DFT results

Crystal & Space group & Method & Result \\
\hline
Ti2RhPd & P4/mmm, tetragonal & r2SCAN & bulk resistivity times mean free path along the axis where the product is largest 9.80 ×10⁻¹⁶ Ω m² \\
ordered Na0.5Li0.5CaCl3 & R3, rhombohedral & HSE06 & calculated bandgap 7.16 eV \\
Cs3HgBr5 & Pnma, orthorhombic & r2SCAN+rVV10 & VB1–VB2 splitting 0.00 eV \\
Ba4PaN4 & C2/m, monoclinic & r2SCAN+rVV10 & N(E_F) including spin-orbit coupling 0.16 per eV per atom \\
MgGeS3 & P21/c & r2SCAN+rVV10 & magnitude of C_Q(Ge) 15.5 MHz; highest nuclear quadrupole resonance frequency of germanium 2.42 MHz \\
AgIn(SeO4)2 & R-3 & r2SCAN & Pugh ratio (K/G) 2.04; longitudinal acoustic velocity 3.67 km/s; transverse elastic wave velocity v_t 2.00 km/s; mean sound speed 2.23 km/s; θ_Debye 280 K; κ_min 0.76 W m⁻¹ K⁻¹ \\
C12H16Br2O2 & P-1, triclinic & r2SCAN+rVV10 & distance to the convex hull 159 meV per atom; cohesive energy 4.53 eV/atom; volumetric mass density 1.95 g/cm3 \\
SrMo2O4(PO4)2 & P21/c, monoclinic & r2SCAN & mean Bader effective charge Q_B of Sr 1.74 e; mean Bader effective charge Q_B of Mo 2.88 e; mean Bader effective charge Q_B of P 3.89 e; mean Bader effective charge Q_B of O -1.27 e \\
LaY2Ge4 & Immm & r2SCAN & bulk resistivity times mean free path along the axis where the product is largest 47.3 ×10⁻¹⁶ Ω m² \\
Eu3Ni13B2 & P6/mmm, hexagonal & r2SCAN & total magnetic moment per atom 0.94 μ_B/atom \\
LaAsS3 & P21/m, monoclinic & HSE06 & calculated bandgap 2.34 eV \\
YScCo2Al & Imm2, orthorhombic & r2SCAN & mean Co spin moment together with the spin it induces in its surroundings 0.65 Bohr magnetons \\
Ba3Mg4Ag4 & Immm, orthorhombic & r2SCAN & ħω_p (intraband, unscreened) 3.11 eV; unscreened plasma energy (minimum over polarisation directions) 2.50 eV; energy of the lowest plasmon mode 8.22 eV; localised surface plasmon Q factor (−ε_1/ε_2) for 633 nm light 0.91; solar absorptance of an opaque sample 31 %; visible transmittance T_vis at a film thickness of 10 nm 39 % \\
CoPtSbO6 & P42nm, tetragonal & r2SCAN+U & mean Bader effective charge Q_B of Co 1.79 e; mean Bader effective charge Q_B of Pt 1.75 e; mean Bader effective charge Q_B of Sb 3.05 e; mean Bader effective charge Q_B of O -1.10 e \\
Y6Co2Al & Immm, orthorhombic & r2SCAN & V/N 25.2 Å³/atom \\
Rb2PuF6 & P-3m1, trigonal & r2SCAN & magnetic moment on the plutonium atom 3.50 Bohr magnetons \\